potassium magnesium cobalt hydride K<sub>2</sub>MgCoH<sub>6</sub> [P-3], neutral potassium vacancy defect, 30-atom supercell | r2SCAN+rVV10 | DOS within ~0.4 eV of E<sub>F</sub>: 0.226 states/eV per atom
Pt3PdSe8, neutral Se vacancy (next to 1 Pd and 2 Pt) in a sheet, 48-atom cell, from the pure elements | PET-OMat-S (machine-learned potential) | formation energy E<sub>f</sub>: 1.54 eV
strontium calcium indium germanide SrCa<sub>2</sub>In<sub>2</sub>Ge [Cmcm], (010) surface plane, 5.8 Å thick layer | rev-vdW-DF2 | electron work function: 2.86 eV
gallium aluminum arsenide Ga<sub>3</sub>Al<sub>4</sub>As<sub>7</sub> [Cm] | HSE06 | computed largest eigenvalue gap in the neighborhood of the Fermi level: 2.084 eV | computed ε(lowest unoccupied) − ε(highest occupied): 2.084 eV
Ag4SnSb [P4/mmm], (110) surface, 10.5 Å film | LDA | DOS within ~0.2 eV of E<sub>F</sub>: 0.267 states/eV per atom
TiNbMo14 [Cmmm], neutral Mo vacancy (site 6 of 6), 32-atom cell | PBEsol | DOS within ~0.4 eV of E<sub>F</sub>: 0.643 states/eV per atom
Y-Co-Ni-Sn compound YCo<sub>2</sub>Ni<sub>2</sub>Sn<sub>6</sub> [Fmm2] | MACE-MPA-0 (machine-learned potential) | polycrystalline shear wave velocity: 2.228 km s⁻¹ | Θ<sub>D</sub> (elastic): 276.5 K
La<sub>5</sub>Cu<sub>4</sub>P<sub>4</sub>O<sub>4</sub>Cl<sub>2</sub> [I4/mmm], neutral phosphorus antisite on the chlorine site, 38 atoms per supercell, pure elements as reference | r2SCAN+SOC (remark: doubtful: it includes the strain energy of another functional's geometry) | formation energy E<sub>f</sub>: 5.99 eV
A15 Ti<sub>3</sub>Au | SOGGA | DOS within ~0.4 eV of E<sub>F</sub>: 1.121 states/eV per atom
Ca-Au-Ag-Zn compound CaAu<sub>2</sub>AgZn<sub>2</sub> [P-3m1], (10-10) surface plane, 7.7 Å thick layer | PBEsol (remark: doubtful) | DOS within ~0.2 eV of E<sub>F</sub>: 0.302 states/eV per atom
Hf3TaS7Se [P3m1] | vdW-DF-C09 | DOS within ~0.4 eV of E<sub>F</sub>: 0.228 states/eV per atom
Ba-Ir-Rh-Cu compound BaIrRhCu [R3m], neutral native copper interstitial, 32-atom supercell | PBEsol (remark: doubtful) | net magnetic moment of the simulation cell (spin only): 2.096 Bohr magnetons
lanthanum ruthenium nickel arsenide LaRuNiAs<sub>2</sub> [P4/nmm], (100) surface plane, 6.4 Å thick layer | HSE06 (remark: doubtful: it includes the strain energy of another functional's geometry) | surface energy σ: 1.33 J m-2
CsReCl6 [R-3], (11-20) surface, 4.7 Å film | HSE12s | largest local magnetic moment (spin contribution): 1.433 Bohr magnetons
Bi<sub>2</sub>IrSc<sub>4</sub> [I4/mcm] | PBEsol | DOS within ~0.4 eV of E<sub>F</sub>: 0.700 states/eV per atom | Voigt–Reuss–Hill shear modulus: 30.20 GPa | E<sub>Hill</sub>: 78.15 GPa | C<sub>11</sub>: 105.3 GPa | C<sub>12</sub>: 56.63 GPa | C<sub>13</sub>: 27.29 GPa
silver fluoride Ag<sub>5</sub>F<sub>6</sub> [C2/m], neutral silver vacancy defect (site 2 of 3), 33-site supercell, μ_Ag at the Ag-rich limit | PET-OMAD-S (machine-learned potential) | formation energy E<sub>f</sub>: 0.15 eV